* m-HfO2, point defect Ni_Hf, charge +1, spin 1/2, about C1 symmetry, nucleus: Hf with 7 O at 2.04 to 2.37 Å, 2.37 Å from the atom with the most spin: DD-PBE0 on HSE06 geometries (remark: hardly checked against measurements for such a metal; a lower, rearranged state exists; the ground state is unsure; the isotropic part lacks core polarization) Hf-177 isotropic HFCC -10.7 MHz, ¹⁷⁷Hf anisotropic hyperfine parameter b (A∥ = a + 2b) -0.47 MHz